First-principles data

With r²SCAN, we obtain for Hf3BC2 (R-3m) a mass per unit volume of 12.32 g/cm3, a cohesive energy per atom of 7.72 eV atom⁻¹ and a DOS at the Fermi level of 0.254 per eV per atom.
Calculations on Ti$_2$Zn$_3$Si (No. 10) with r²SCAN yield a mass per unit volume of 5.90 g/cm3, an energy above the lowest-energy combination of other phases of 200 meV per atom, a cohesive energy per atom of 3.31 eV atom⁻¹ and a DOS at the Fermi level of 0.58 per eV per atom.
With r²SCAN, we obtain for AuGa$_3$O$_6$ (No. 127) a mass per unit volume of 7.25 g/cm3, an energy above the lowest-energy combination of other phases of 128 meV per atom and a cohesive energy per atom of 4.37 eV atom⁻¹.
Calculations on Cu2FeAlO5 (P2/c) with r²SCAN+U yield a mass per unit volume of 5.19 g/cm3 and an energy above the lowest-energy combination of other phases of 45 meV per atom.
With r²SCAN, we obtain for hexagonal perovskite Ba$_5$Ta$_4$O$_{15}$ a mass per unit volume of 7.94 g/cm3, an energy above the lowest-energy combination of other phases of -41 meV per atom and a cohesive energy per atom of 6.84 eV atom⁻¹.
Calculations on CuAl$_3$O$_5$ (No. 164) with r²SCAN yield a mass per unit volume of 4.36 g/cm3, an energy above the lowest-energy combination of other phases of 36 meV per atom and a cohesive energy per atom of 6.03 eV atom⁻¹.
With r²SCAN, we obtain for Li$_5$CuO$_3$ (No. 156) a mass per unit volume of 3.18 g/cm3, an energy above the lowest-energy combination of other phases of 137 meV per atom and a cohesive energy per atom of 3.87 eV atom⁻¹.
With r²SCAN+rVV10, we obtain for ScSbN (No. 139) a mass per unit volume of 5.35 g/cm3, an energy above the lowest-energy combination of other phases of 282 meV per atom, a cohesive energy per atom of 5.16 eV atom⁻¹ and a DOS at the Fermi level of 0.19 per eV per atom.
Calculations on tetradymite (Bi$_2$Te$_2$S) (No. 166) with r²SCAN+D4 yield a mass per unit volume of 7.26 g/cm3 and an energy above the lowest-energy combination of other phases of -11 meV per atom. When it is measured, the density is 7.581 g/cm³ (tetradymite, natural mineral).
With r²SCAN, we obtain for HfMn$_3$Rh$_4$ (No. 229) a mass per unit volume of 10.58 g/cm3, an energy above the lowest-energy combination of other phases of 9 meV per atom, a cohesive energy per atom of 5.38 eV atom⁻¹ and a DOS at the Fermi level of 0.49 per eV per atom.
Calculations on Na4AlNH4 (Imm2) with r²SCAN+rVV10 yield a mass per unit volume of 1.70 g/cm3, an energy above the lowest-energy combination of other phases of 192 meV per atom and a cohesive energy per atom of 2.63 eV atom⁻¹.
With r²SCAN, we obtain for Sc$_6$Mn$_3$Ni$_6$Ir$_2$Ga (No. 164) a mass per unit volume of 7.73 g/cm3, a cohesive energy per atom of 4.95 eV atom⁻¹ and a DOS at the Fermi level of 0.845 per eV per atom.